Compound & Symmetry & System & Method & Result \\
\hline
Ca2CdSb2 & Cmc21 & (100) surface, 9.2 Å film & DFT-PBEsol & electron affinity (EA) 3.43 eV \\
molybdenum hemicarbide & P-31m, No. 162 & Hf_Mo defect, substituted fraction x = 1/18 & optB88-vdW & near-Fermi-level density of states (DOS, window half-width ≈ 0.4 eV) 0.623 states/eV per atom \\